Simulation summary

We ran DFT-HSE06 on the ordered CoSn0.5Ge0.5 (010) surface (P21/c) (film thickness 9.4 Å) (remark: doubtful: it includes the strain energy of another functional's geometry) and found that its surface formation energy is 1.6 J/m^2.